Si vacancy on Si-terminated A15 Mo3Si(111), lowest-energy termination, no surface reconstruction
functional: GGA-PBEsol
remark: not checked against measurements; this ideal face wouldn't be stable in equilibrium
E_f,eff (300 °C, stoichiometric bulk reference): 1.27 eV